Calculations on (diethylamino)trimethylsilane adsorbed on methylated amorphous SiO$_{2}$ as a model for SiOCH, with 2.8 Si–CH$_{3}$ nm⁻² and 1.4 OH nm⁻² (1.45 nm² cell) with transition-state theory on r2SCAN+rVV10 (remark: not checked against measurements; one patch of a glass that a learned potential made; the slab may have a lower form) yield an Arrhenius desorption activation energy of the intact molecule at 250 °C of 0.79 eV, a log10 of the prefactor of molecular desorption in s⁻¹ at 250 °C of 18.8, a log10(k$_{des}$/s⁻¹) for molecular desorption at 150 °C of 9.4, a log10(k$_{des}$/s⁻¹) for molecular desorption at 250 °C of 11.3 and a log10(k$_{des}$/s⁻¹) for molecular desorption at 350 °C of 12.5.

Calculations on MoO2Cl2 adsorbed on a full inhibitor layer of 1,3-dimethylimidazol-2-ylidene (bound by IMe → C5H7N2* + ½ H2; 3.4 per nm²) on bare (100) face of TiN (1.78 nm² cell) with transition-state theory on optB88-vdW//r2SCAN+rVV10 (remark: not checked against measurements; its electronic state is in doubt; with estimated vibrations) yield an Arrhenius desorption activation energy of the intact molecule at 400 °C of 3.15 eV, a log10(k$_{des}$/s⁻¹) for molecular desorption at 250 °C of -11.3, a log10(k$_{des}$/s⁻¹) for molecular desorption at 400 °C of -4.5 and a log10(k$_{des}$/s⁻¹) for molecular desorption at 550 °C of -0.2.

With transition-state theory on r2SCAN+rVV10, we obtain for (cyclopentadienyl)tris(dimethylamido)hafnium adsorbed on a full inhibitor layer of acetylacetone (enol) (bound by Hacac → C5H7O2* + ½ H2; 2.5 per nm²), less one molecule per cell, on bare Ru(0001) slab (1.57 nm² cell) (remark: not checked against measurements; with estimated vibrations) an Arrhenius desorption activation energy of the intact molecule at 250 °C of 1.10 eV, a log10 of the prefactor of molecular desorption in s⁻¹ at 250 °C of 19.1, a log10(k$_{des}$/s⁻¹) for molecular desorption at 150 °C of 6.0, a log10(k$_{des}$/s⁻¹) for molecular desorption at 250 °C of 8.6 and a log10(k$_{des}$/s⁻¹) for molecular desorption at 350 °C of 10.2.

Calculations on methoxytrimethylsilane adsorbed on bare Mo(110) slab (1.12 nm² cell) with transition-state theory on rev-vdW-DF2//r2SCAN+rVV10 (remark: this method missed its lab check on desorption) yield an Arrhenius desorption activation energy of the intact molecule at 250 °C of 0.79 eV, a log10(k$_{des}$/s⁻¹) for molecular desorption at 150 °C of 8.5, a log10(k$_{des}$/s⁻¹) for molecular desorption at 250 °C of 10.4, a log10(k$_{des}$/s⁻¹) for molecular desorption at 350 °C of 11.6 and a log10(k$_{des}$/s⁻¹) for molecular desorption at 450 °C of 12.4.

With transition-state theory on optB88-vdW//r2SCAN+rVV10, we obtain for TaCl5 adsorbed on bare Cu(111) slab (0.88 nm² cell) (remark: not checked against measurements) an Arrhenius desorption activation energy of the intact molecule at 250 °C of 0.89 eV, a log10(k$_{des}$/s⁻¹) for molecular desorption at 150 °C of 6.0, a log10(k$_{des}$/s⁻¹) for molecular desorption at 250 °C of 8.0, a log10(k$_{des}$/s⁻¹) for molecular desorption at 350 °C of 9.4 and a log10(k$_{des}$/s⁻¹) for molecular desorption at 450 °C of 10.3.

With transition-state theory on optB88-vdW//r2SCAN+rVV10, we obtain for bis(ethylcyclopentadienyl)ruthenium adsorbed on a full inhibitor layer of (dimethylamino)trimethylsilane (bound by SiMe3(NMe2) + H* → SiC3H9* + C2H7N; 3.9 per nm²) on amorphous Ta2O5 with 4.7 OH per nm² (1.27 nm² cell) (remark: not checked against measurements; crowded by its periodic images; one patch of a glass that a learned potential made; the slab has a lower form; with estimated vibrations) an Arrhenius desorption activation energy of the intact molecule at 250 °C of 0.99 eV, a log10(k$_{des}$/s⁻¹) for molecular desorption at 150 °C of 6.5, a log10(k$_{des}$/s⁻¹) for molecular desorption at 250 °C of 8.7 and a log10(k$_{des}$/s⁻¹) for molecular desorption at 350 °C of 10.3.

With transition-state theory on rev-vdW-DF2//r2SCAN+rVV10, we obtain for trimethylaluminium adsorbed on a-HfO$_{2}$ (6.7 OH/nm²) (1.19 nm² cell) (remark: not checked against measurements; one patch of a glass that a learned potential made) an Arrhenius desorption activation energy of the intact molecule at 250 °C of 1.26 eV, a log10(k$_{des}$/s⁻¹) for molecular desorption at 150 °C of 4.1, a log10(k$_{des}$/s⁻¹) for molecular desorption at 250 °C of 7.0, a log10(k$_{des}$/s⁻¹) for molecular desorption at 350 °C of 9.0 and a log10(k$_{des}$/s⁻¹) for molecular desorption at 450 °C of 10.4.

Calculations on bis(acetylacetonato)dioxomolybdenum adsorbed on a full inhibitor layer of aniline (bound by aniline → C6H6N* + ½ H2; 2.0 per nm²), less one molecule per cell, on bare W(110) (1.48 nm² cell) with transition-state theory on rev-vdW-DF2//r2SCAN+rVV10 (remark: not checked against measurements; with estimated vibrations) yield an Arrhenius desorption activation energy of the intact molecule at 250 °C of 5.43 eV, a log10(k$_{des}$/s⁻¹) for molecular desorption at 150 °C of -41.9, a log10(k$_{des}$/s⁻¹) for molecular desorption at 250 °C of -29.5 and a log10(k$_{des}$/s⁻¹) for molecular desorption at 350 °C of -21.1.